DFT results

Within HSE06 at r2SCAN's lattice, a N_C-Nᵢ pair in 4H-SiC [P6₃mc] (4H polytype, charge +1, Cs symmetry, local vibrational mode: the 3rd highest of 5, mostly of atoms other than the defect's N and N) is found to have a harmonic wavenumber of 1037 cm-1. Within r2SCAN+rVV10, the band of the C-H stretch of CH3 bonded to C (the higher in wavenumber of 2 such; one mode per cell) at the reacting site before the step Et* + H* → C2H6 (earlier: C2H6 dissociates at a bond to H) on bare Mo(110) (1.1 nm² cell) (remark: such values missed their lab check in r2SCAN+rVV10) is found to have a harmonic wavenumber of 3039 cm-1, an anharmonic wavenumber (Morse estimate) of 2908 cm-1 and a harmonic wavenumber with D in place of H of 2206 cm-1. Within r2SCAN+rVV10, the band of the bend of OH bonded to two Hf (the highest in wavenumber of 5 such; one mode per cell) at the reacting site before the step O-HfCl3* + H2O → O-HfCl2(OH)* + HCl (earlier: HfCl4 binds at O-H and loses Cl as HCl) on a-HfO₂ (6.7 OH/nm²) (computational cell 1.2 nm² in area) (remark: such values missed their lab check in r2SCAN+rVV10; one small patch, and a learned potential made the glass) is found to have a harmonic wavenumber of 1320 cm-1 and a harmonic wavenumber with D in place of H of 955 cm-1. Within rev-vdW-DF2, the band of the bend of CH bonded to three Si (mixed with the scissor of AsH2 bonded to Si; 3 modes per cell) at the reacting site after the step AsH3(g) → AsH2* + H* (at the two atoms of one dimer (bare Si and bare C)) on clean Si(001)-2×1 (2.4 nm² cell) (remark: the product may have lower forms) is found to have a harmonic wavenumber (intensity-weighted mean) of 930 cm-1. The band of the antisymmetric Ti-Cl stretch of Cl bonded to Ti (mixed with the bend of OH bonded to Hf and Ti; skeletal bend at Ti bonded to three Cl and two O; the lower in wavenumber of 2 such; one mode per cell) at the reacting site after the step Hf-O-H* + TiCl4 → Hf-O-TiCl3* + HCl (earlier: HfCl4 binds at O-H and loses Cl as HCl, then H2O replaces the grafted group's Cl with OH, releasing HCl (three times)) on α-cristobalite SiO₂(101) surface with 4.9 single silanol groups per nm² (computational cell 1.6 nm² in area) was studied in rev-vdW-DF2 (remark: such values missed their lab check in r2SCAN+rVV10; the product may have lower forms), where its harmonic wavenumber equals 439 cm-1. Within rev-vdW-DF2, the band of the symmetric C-H stretch of CH3 bonded to Ga (2 modes per cell) at the reacting site before the step O-GaMe2* + H2O → O-GaMe(OH)* + CH4 (earlier: GaMe3 binds at O-H and loses Me as CH4) on a-InGaZnO₄ (6.9 OH/nm²) (computational cell 1.2 nm² in area) (remark: such values missed their lab check in r2SCAN+rVV10; one small patch, and a learned potential made the glass) is found to have a harmonic wavenumber (intensity-weighted mean) of 2936 cm-1. The band of the Ir-H stretch of IrH bonded to 9 Ir (one mode per cell) at the reacting site before the step Br* + H* → HBr (earlier: HBr dissociates at a bond to H) on uncovered (111) face of iridium (computational cell 1.0 nm² in area) was studied in DFT (PBEsol) (remark: such values missed their lab check in r2SCAN+rVV10), where its harmonic wavenumber equals 2170 cm-1. A N_O-V_Al pair in rhombohedral LaAlO₃ (charge +2, C1 symmetry, local vibrational mode: the 3rd highest of 3 found about its light atoms) was studied in PBEsol at r2SCAN's lattice (remark: its lab check passed, but had no case like this), where its harmonic wavenumber equals 797 cm-1. A Mg_In-Si_In pair in InP (charge 0, Cs symmetry, local vibrational mode: the 9th highest of 12 found about its light atoms, in a phonon gap) was studied in r2SCAN meta-GGA (remark: its lab check passed, but had no case like this; further local modes may be missing), where its harmonic wavenumber equals 212 cm-1, its harmonic wavenumber (³⁰Si in place of ²⁸Si at the defect's Si) equals 210 cm-1 and its harmonic wavenumber (²⁶Mg in place of ²⁴Mg at the defect's Mg) equals 211 cm-1. The band of the umbrella of CH3 bonded to Si (3 modes per cell) at the reacting site after the step O-H* + SiMe3(NMe2) → O-SiMe3* + HNMe2 on Y₂O₃(111) (bixbyite, hydroxylated, 3.1 bridging OH/nm²) (computational cell 1.9 nm² in area) was studied in DFT (PBEsol) (remark: such values missed their lab check in r2SCAN+rVV10; the product may have lower forms), where its harmonic wavenumber (intensity-weighted mean) equals 1198 cm-1. A V_P-Hᵢ pair in GaP (charge 0, C2v symmetry, local vibrational mode: the 2nd highest of 3, a bend or wag of H across its bonds to Ga and Ga) was studied in RPBE at r2SCAN's lattice (remark: the cell may be too small; may depend on the cell's size and k-points), where its harmonic wavenumber equals 728 cm-1. A V_Mo-Hᵢ pair in 2H-MoS₂ (2H polytype, at the measured lattice, charge -3, Cs symmetry, local vibrational mode: the highest of 3, mainly a stretch of S-H) was studied in RPBE (remark: the structure may be metastable in r2SCAN), where its harmonic wavenumber equals 2484 cm-1. The band of the O-H stretch of hydrogen-bonded OH bonded to three Al (the highest in wavenumber of 3 such; one mode per cell) at the reacting site after the step O-H* + SiMe3(NMe2) → O-SiMe3* + HNMe2 on hydroxylated alpha-Al₂O₃ (11̄02) carrying 4.1 × 10¹⁴ terminal and 4.1 × 10¹⁴ bridging OH per cm² (computational cell 1.2 nm² in area) was studied in DFT (PBEsol) (remark: such values missed their lab check in r2SCAN+rVV10; the product may have lower forms), where its harmonic wavenumber equals 2564 cm-1. Within DFT (PBEsol), the band of the rock of CH3 bonded to Si (mixed with the antisymmetric Si-C stretch of CH3 bonded to Si; the 2nd highest in wavenumber of 3 such; 2 modes per cell) at the reacting site after the step O-H* + SiMe3(NMe2) → O-SiMe3* + HNMe2 on (0001) face of beta-Si₃N₄ carrying 6.0 OH sites and 6.0 NH sites per nm² (computational cell 1.5 nm² in area) (remark: such values missed their lab check in r2SCAN+rVV10; the product may have lower forms) is found to have a harmonic wavenumber (intensity-weighted mean) of 742 cm-1. Within r2SCAN meta-GGA, the point defect Oᵢ in GaN (charge -2, C3v symmetry, further mode above the host's phonon bands: the highest of 2, largest on an N with 4 Ga as neighbours) is found to have a harmonic wavenumber of 855 cm-1. Within RPBE at r2SCAN's lattice, Be on Ga's site next to a vacancy of As in zinc-blende GaAs [F-43m] (charge 0, Cs symmetry, local vibrational mode: the 3rd highest of 3) is found to have a harmonic wavenumber (64-site cell, one k-point) of 294 cm-1.